According to vdW-DF-cx, a 2D form of orthorhombic SiSe (Cmc2<sub>1</sub>, orthorhombic) (layer number N = 1) has a cleavage energy of 0.31 J/m2. At the r²SCAN level, Fe2Pd7 (Fmmm) shows a density of states within about 0.4 eV of the Fermi level of 0.629 states/eV per atom, a spin polarisation near the Fermi level of -52.70 % and a largest spin moment on one atom of 3.567 μB. According to HSE06, a (1 0 0)-oriented surface of orthorhombic NaNiO<sub>2</sub> (Pmmn, orthorhombic) (slab thickness = 11.2 Å) (remark: doubtful) has a calculated band gap of 1.13 eV. At the OFR2 level, Al substituting for Ga (AlGa) in hexagonal Sc<sub>3</sub>GaO (P6<sub>3</sub>/mmc, hexagonal) (1/6 substitution) (remark: doubtful: it includes the strain energy of another functional's geometry) shows a substitution energy of 0.29 eV. At the HSE06 level, Mo substituting for Ti (MoTi) (next to 3 Ni and 11 Ti) in triclinic Ti<sub>13</sub>Ni<sub>2</sub> (P-1, triclinic) (doped with 7.69% molybdenum) shows a density of states within about 0.4 eV of the Fermi level of 0.686 states/eV per atom. At the HSE06 level, a (1 0 0)-oriented surface of tetragonal Sr<sub>2</sub>Ca<sub>2</sub>Mg (I4/mmm, tetragonal) (slab thickness = 4.2 Å) shows a calculated band gap of 0.00 eV. At the PET-OMat-S (machine-learned potential) level, tetragonal Mg<sub>12</sub>PdIn<sub>3</sub> (P4/mmm, tetragonal) shows a shear modulus (Hill average) of 17.08 GPa, a Young's modulus (Hill average) of 45.07 GPa, an elastic constant C11 of 60.42 GPa, an elastic constant C12 of 29.81 GPa, an elastic constant C13 of 35.65 GPa and an elastic constant C33 of 51.82 GPa. According to PBEsol, monoclinic ordered Mg<sub>0.2</sub>Zn<sub>0.8</sub>Se<sub>0.2</sub>Te<sub>0.1</sub>S<sub>0.7</sub> (Pm, monoclinic) has a density of 4.219 g/cm³, a mean distance to the nearest neighbour of 2.362 Å, a lattice constant a of 6.780 Å, a lattice constant b of 3.926 Å, a lattice constant c of 16.15 Å and a β of the conventional cell of 97.90 °. According to r2SCAN+SOC, the (110) surface of IrRhZnSn (F-43m) (6.6 Å film) has a density of states within about 0.2 eV of the Fermi level of 0.554 states/eV per atom. According to HSE06, a (1 1 0)-oriented surface of tetragonal ordered Fe<sub>2</sub>Ga<sub>0.5</sub>Al<sub>2.5</sub> (P4/mmm, tetragonal) (slab thickness = 4.1 Å) has a net moment of 1.04 μB/atom. According to r2SCAN+D3(BJ)-ATM, a (0 0 1)-oriented surface of monoclinic TaIrO<sub>4</sub> (C2/m, monoclinic) (slab thickness = 12.7 Å) has an ionization energy of 4.35 eV. At the r2SCAN+D3(BJ) level, a (11-20)-oriented surface of rhombohedral Pt<sub>2</sub>AgCu<sub>4</sub> (R3m, rhombohedral) (slab thickness = 6.7 Å) shows a density of states within about 0.2 eV of the Fermi level of 0.486 states/eV per atom.